Calculated properties

WMoC in Pna21 / MACE-MPA-0 (machine-learned potential) / lowest optical phonon frequency at Γ (imaginary shown as negative) 85.53 cm⁻¹
Al3B2P2As3 in R3m / DFT (PBE) / a 3.726 Å / c-axis length 46.57 Å / ρ 3.463 g/cm3 / average nearest-neighbor distance ⟨dNN⟩ 2.199 Å / min. internuclear distance 1.972 Å
PdSeS in Pca21, (010) surface, 17.1 Å film / DFT (PBEsol) / E_vac − EF 4.40 eV
SrZn2As2(11-20) surface in P-3m1, 4.3 Å thick layer / optB88-vdW / CBM depth below vacuum 2.73 eV